r2SCAN+rVV10 run on silver tantalum iodide (AgTaI6) [R-3], element: Ag finished: lowest frequency by r2SCAN with dispersion forces among the optical phonons at the zone's centre and the waves that double the cell = 22 cm⁻¹